Computed values

AlN (P63/mmc) was studied in rev-vdW-DF2, where its calculated density equals 2.202 g/cm^3, its avg. NN distance rNN equals 1.804 Å, its unit-cell parameter a equals 3.125 Å, its lattice constant c equals 7.313 Å and its mean bond length between the Al site and its 3 nearest neighbours equals 1.804 Å. As measured, AlN (P63mc) has a density of 3.3 g/cm³ (ceramic, AlN > 97%). As measured, AlN (graphite-like (g-AlN), P63/mmc) has a = 3.08 Å (film, few-monolayer epitaxial layer on nitrided Si(111)). Cd1 Cs1 F2 I1 (Pmmm) was studied in PBE, where its calculated density equals 4.911 g/cm^3, its avg. NN distance rNN equals 2.662 Å, its unit-cell parameter a equals 4.093 Å, its unit-cell parameter b equals 4.433 Å, its lattice constant c equals 15.29 Å and its mean bond length between the Cd site and its 4 nearest neighbours equals 2.291 Å.